{"compound": "MgZn2WN4", "space_group": "I-42m", "method": "N12", "average electronic part of the relative permittivity": 5.997, "long-wavelength index of refraction (isotropic average)": 2.449, "Δn (ne − no)": 0.160}
{"compound": "NaLiCO3", "space_group": "P6_3/mmc", "observed": "NaLiCO3 (triclinic): size of the birefringence = 0.126 (single crystal, approximate)", "method": "PBEsol", "average electronic part of the relative permittivity": 2.348, "long-wavelength index of refraction (isotropic average)": 1.532, "Δn (ne − no)": -0.163}
{"compound": "Li4CuNCl2", "space_group": "Immm", "method": "EV93", "average electronic part of the relative permittivity": 3.942, "long-wavelength index of refraction (isotropic average)": 1.985}
{"compound": "CaPtO3", "space_group": "P6_322", "method": "PBEsol", "average electronic part of the relative permittivity": 4.882, "long-wavelength index of refraction (isotropic average)": 2.210}
{"compound": "Ag2In2GeO6", "space_group": "C2/m", "method": "PBEsol", "remark": "doubtful", "average electronic part of the relative permittivity": 4.511, "long-wavelength index of refraction (isotropic average)": 2.124}
{"compound": "TaNbN2", "space_group": "Imm2", "method": "PBEsol", "remark": "doubtful", "average electronic part of the relative permittivity": 22.79, "long-wavelength index of refraction (isotropic average)": 4.773}
{"compound": "ScAl3As4S16", "space_group": "I-4", "method": "PBEsol", "average electronic part of the relative permittivity": 6.070, "long-wavelength index of refraction (isotropic average)": 2.464}
{"compound": "KLaHfZrO6", "space_group": "Cm", "method": "PBEsol", "average electronic part of the relative permittivity": 3.395, "long-wavelength index of refraction (isotropic average)": 1.843}
{"compound": "Mg4Te3S", "space_group": "Amm2", "method": "PBEsol", "average electronic part of the relative permittivity": 5.149, "long-wavelength index of refraction (isotropic average)": 2.269}
{"compound": "Cs2Rb2AgAuP2", "space_group": "C2", "method": "PBEsol", "remark": "doubtful", "average electronic part of the relative permittivity": 7.058, "long-wavelength index of refraction (isotropic average)": 2.657}
{"compound": "Be8Se5O3", "space_group": "Cm", "method": "PBEsol", "average electronic part of the relative permittivity": 5.950, "strong optical absorption onset E_onset at 10 μm⁻¹ [eV]": 3.780, "optical reflectance for 589 nm light [%]": 20.98, "index of refraction n for 589 nm light": 2.690, "extinction coefficient at 589 nm": 0.011, "index of refraction n for 193 nm light": 2.962}
{"compound": "CsAuZnSe2", "space_group": "Cmme", "method": "AK13", "average electronic part of the relative permittivity": 4.635, "long-wavelength index of refraction (isotropic average)": 2.153}
{"compound": "Cs2Ga2As2O", "space_group": "C2/m", "method": "PBEsol", "remark": "doubtful", "average electronic part of the relative permittivity": 7.413, "long-wavelength index of refraction (isotropic average)": 2.723}
{"compound": "rock-salt NaCl", "space_group": "Fm-3m", "observed": "electronic permittivity = 2.25 (table mostly at 300 K), refractive index = 1.53 (yellow light)", "method": "PBEsol", "average electronic part of the relative permittivity": 2.569, "long-wavelength index of refraction (isotropic average)": 1.603, "Δn (ne − no)": 0.000}
{"compound": "SrCaS2", "space_group": "I4_1/amd", "method": "PBEsol", "average electronic part of the relative permittivity": 5.032, "long-wavelength index of refraction (isotropic average)": 2.243, "Δn (ne − no)": 0.002}
{"compound": "La2S2Po", "space_group": "P-3m1", "method": "PBEsol", "average electronic part of the relative permittivity": 8.256, "long-wavelength index of refraction (isotropic average)": 2.873}
{"compound": "AcBr2I", "space_group": "Cmcm", "method": "LDA", "average electronic part of the relative permittivity": 4.662, "long-wavelength index of refraction (isotropic average)": 2.159}
{"compound": "Ag2HgBr4", "space_group": "I-4", "method": "PBEsol", "remark": "doubtful", "average electronic part of the relative permittivity": 5.004, "long-wavelength index of refraction (isotropic average)": 2.237}
{"compound": "CsRb3Sr4Sb4", "space_group": "I4mm", "method": "PBEsol", "remark": "doubtful", "average electronic part of the relative permittivity": 6.283, "long-wavelength index of refraction (isotropic average)": 2.506}
{"compound": "BeZn3Te3S", "space_group": "R3m", "method": "PBEsol", "average electronic part of the relative permittivity": 8.105, "long-wavelength index of refraction (isotropic average)": 2.847}
{"compound": "CsRb2Ag3P2", "space_group": "R-3m", "method": "PBEsol", "remark": "doubtful", "average electronic part of the relative permittivity": 7.422, "long-wavelength index of refraction (isotropic average)": 2.724}
{"compound": "RbBrF2", "space_group": "R-3m", "method": "N12", "average electronic part of the relative permittivity": 2.025, "long-wavelength index of refraction (isotropic average)": 1.423, "Δn (ne − no)": 0.189}
{"compound": "FrRb2Br3", "space_group": "P-3m1", "method": "SG4", "average electronic part of the relative permittivity": 2.545, "long-wavelength index of refraction (isotropic average)": 1.595, "Δn (ne − no)": 0.004}
{"compound": "Ag2HfCl6", "space_group": "P-31m", "method": "LDA", "average electronic part of the relative permittivity": 3.716, "long-wavelength index of refraction (isotropic average)": 1.928, "Δn (ne − no)": -0.285}